Simulation summary

## amorphous InGaZnO4 of low density (5.53 g/cm³), In atom (neighbours O at 2.06, 2.07, 2.11 and 2.38 Å; H at 1.99 Å; nearest metal Zn at 3.21 Å; 1.99 Å from the defect) at interstitial H (charge -1; as H on metal; nearest metals In at 2.0 Å, In at 2.0 Å, Zn at 2.4 Å, Zn at 2.9 Å and In at 3.1 Å)
HSE06 ΔSCF on r2SCAN geometries results
remark: not checked against measurements; a learned potential made the glass; usually not the lowest form at this charge; without the cell's charged background, about 0.2 eV higher per unit of positive charge
ΔBE(In 3d) relative to the In mean in the defect-free film: 0.00 eV